* InAl₃N₂As₂ in #156, sheared by +1.2% between the [11̄00] and [112̄0] axes: r²SCAN mean distance to the nearest neighbour 2.156 Å, shortest distance from N to its first shell of neighbours 1.878 Å, longest distance from N to its first shell of neighbours 2.193 Å